| Crystal | Symmetry | Case | Theory | Remark | Surface energy per unit area [J/m²] |
|---|---|---|---|---|---|
| SnGeTe2 | P4/mmm | (110) surface, 12.2 Å film | PBEsol | - | 0.19 |
| L21 ZrCu$_{2}$Al(110) | - | 8.7 Å thin film | PBE | doubtful: it includes the strain energy of another functional's geometry | 1.67 |
| W$_{2}$FeB$_{2}$(100) | Immm | 6.3 Å thin film | PBE | doubtful | 4.19 |
| LaNiZnSi(100) | Cmmm | 6.2 Å thin film | r²SCAN | doubtful: it includes the strain energy of another functional's geometry | 1.25 |
| TiNbGe4 | Amm2 | (010) surface, 5.6 Å film | r²SCAN | doubtful: it includes the strain energy of another functional's geometry | 1.60 |
| B1 LiH(110) | - | 12.6 Å thin film | rSCAN | doubtful: it includes the strain energy of another functional's geometry | 0.79 |
| Pb4S3Se | R-3m | (10-10) surface, 6.2 Å film | PET-MAD-S 1.6 (machine-learned potential) | - | 0.42 |
| Fe2PtNi | Pmmm | (110) surface, 6.3 Å film | optB88-vdW | doubtful: it includes the strain energy of another functional's geometry | 2.29 |